First-principles data

Within r²SCAN+rVV10, F substitutional at the S site of freestanding single-layer 2H-MoS2 (remark: not checked against measurements) is found to have a neutral formation energy from F2 gas and α-S of -0.65 eV.
Within PBE0-D3(BJ)//ωB97X-D3(BJ), dissociative electron capture by gaseous MoOF4 to give MoF4⁻ and atomic oxygen (remark: not checked against measurements) is found to have a thermochemical threshold at 0 K of 3.31 eV.
Within r²SCAN+rVV10, a neutral B atom on Ge's site in Ge(110)-Cl surface (1.36 nm² slab cell) (remark: this method missed its lab check; includes the strain of a crowded layer) is found to have a ΔE_seg(L6→L1, the top layer), negative for favourable segregation of -0.50 eV, a segregation energy from the sixth atomic layer to the second atomic layer, negative if favourable of -0.26 eV, a segregation energy from the 6th to the 3rd atomic layer, negative if favorable of -0.09 eV, a ΔE_seg (L6 → L4), <0 favourable of -0.05 eV and a segregation energy from the sixth atomic layer to the top atomic layer, with that site's Cl gone to the gas as ½ Cl2 (negative if favourable) of 1.30 eV.
Within RPBE//rev-vdW-DF2, cleavage of hydrogen from surface-bound CH2NH2, with CH2NH and H both staying adsorbed, on Al3Ti(110) terminated by aluminum is found to have a transition-state energy relative to the adsorbed reactant of 1.30 eV.
The reaction SiH3CH3(g) → SiH2CH3* + H* (dissociative adsorption) at the two atoms of one dimer (bare Si and bare Si) on bare Si(001)-2×1 surface with one C atom occupying the closest equivalent top-layer position that has no bond to the site (2.36 nm² slab cell) was studied in HSE06-D3(BJ)//r²SCAN+rVV10 (remark: not checked against measurements), where its E_ads before reaction (negative = bound) equals -0.65 eV and its ΔE_rxn from the separated reactants to the product equals -2.43 eV.
Within LAK + Landauer transport, the C11b MoSi2(110)/TiN(111)/C11b MoSi2(110) junction with 7 atomic layers of N-terminated rock-salt TiN (layers given from bottom to top, coincidence supercell of 3:7:3 surface cells, strain ≤ 0.8%, close-packed directions rotated by 19° then 19° from one crystal to the next) (remark: the same calculation in r2SCAN missed its lab check on sharp joins of pure metals; an idealized interface; sensitive to the cell, as the crystal has few channels) is found to have a specific resistance of 16.7 fΩ m², a 1 − T̄ (T̄ = mean electron transmission probability) of 63.7 % and a G/A (Landauer) of 0.03818 ×10¹⁵ S/m².
Within RPBE-D3//r²SCAN+rVV10, Hf(NMe2)4 adsorbed on fluorinated wurtzite ZnO(10-10), with 11.9 F per nm² (coverage 0.50 per nm², intact) (remark: not checked against measurements; the surface is metastable, as it has a lower form; a bond of the surface opens) is found to have an E_slab+ads − E_slab − E_ads,free of -2.42 eV.
Within HSE06 hybrid DFT, a C_i center in h-BN is found to have a d_min(C–N), q = +2 of 1.33 Å, a d_min(C–N), q = +1 of 1.40 Å, a d_min(C–N), q = 0 of 1.44 Å, a d_min(C–B), q = -1 of 1.51 Å and a d_min(C–B), q = -2 of 1.49 Å.
the splitting of a free SnClBr3 molecule into neutral SnBr3 and Cl fragments was studied in r²SCAN-D4//ωB97X-D3(BJ) (remark: not checked against measurements), where its energy required to break the bond at T = 0 K equals 3.39 eV.
Within B3LYP-D4/C-PCM, the second transition state in the aqueous cleavage of the Si-Si bond of Si(SiH3)2(OH)-SiH3 (a cluster model of silicon) by HF (6 further explicit waters, etchant at 1 mol/L, associative path; at this point: Si-Si breaks) is found to have a Si–Si(leaving group) distance of 3.603 Å and an imaginary frequency (absolute value) of 46 1/cm.
Within LAK on r²SCAN geometries, a Ga atom (bonded to 5 O; 2.42 Å from the defect) at an O vacancy holding two H (charge +2; as one H on metal and a hydroxyl; the missing O was bonded to 1 In, 1 Ga and 2 Zn; nearest metals Ga at 1.7 Å, Zn at 2.1 Å, Zn at 2.3 Å, In at 2.8 Å and Ga at 3.5 Å) in amorphous 1:3:2 indium-gallium-zinc oxide (remark: such values missed their lab check; a learned potential made the glass; the sign means little, as η is near 1) is found to have a C_Q (e²qQ/h) of ⁷¹Ga of -7.1 MHz.
Within B2GP-PLYP-D3(BJ)//ωB97X-D3(BJ), the splitting of a free SiHF2 molecule into neutral SiF2 and H fragments (remark: not checked against measurements) is found to have an energy required to break the bond at T = 0 K of 1.75 eV.
Within LAK with a full core hole on r²SCAN geometries, the mean spectrum of 8 random O atoms in amorphous 2:1:2 indium-gallium-zinc oxide (no defects, quench #4, broadening = 1 eV, energy calibrated to expt. ZnO peak) (remark: not checked against measurements; a learned potential made the glass) is found to have an absolute height of the 1st of 2 peaks in the oxygen K-edge absorption spectrum of 0.97 Mb and an oxygen K-edge photoabsorption cross section at peak 2 of 2 of 0.74 Mb.
H3PO4-assisted hydrolysis of the Si–N bond in the silicon nitride cluster model Si(NH2)3-N(SiH3)2 in aqueous solution (3 additional explicit H₂O, etchant at 1 mol L⁻¹, associative reaction path) was studied in r²SCAN-D4/SMD//B3LYP-D4 (remark: this method missed its lab check; probably overstates the barrier, as another protonated group would leave first; ωB97M-V's Si-N barriers are far below those from measured etch rates), where its Δ‡G at 25 °C (greatest increase from the reactants or any preceding local minimum, counting those off the path) equals 89.9 kJ/mol and its log10 of the reaction rate per bond in 1/s from the Eyring equation at 25 °C with 1 M etchant equals -3.0.
Within HSE06 on r²SCAN geometries, an O atom (bonded to 1 In, 1 Ga and 1 Zn; 3.68 Å from the defect) at interstitial H (charge -1; as a hydroxyl; nearest metals Ga at 2.6 Å, In at 2.7 Å, In at 2.8 Å, In at 2.9 Å and Zn at 2.9 Å) in amorphous 1:4:1 indium-gallium-zinc oxide (remark: such values missed their lab check; a learned potential made the glass; metals trap two of the electrons, and in HSE06 such forms are almost never as stable as charge +1; includes a lasting rearrangement of the glass) is found to have a ¹⁷O C_Q of 5.59 MHz.
Within r²SCAN+rVV10, aniline adsorbed on amorphous InGaZnO4 with 6.9 OH per nm² (coverage 0.86 per nm², intact) (remark: one small patch, and a learned potential made the glass; the surface is metastable, as it has a lower form) is found to have a sum of the net atomic Bader charges over the adsorbate of 0.09 e and a vacuum-level change caused by the adsorbate of -0.54 eV.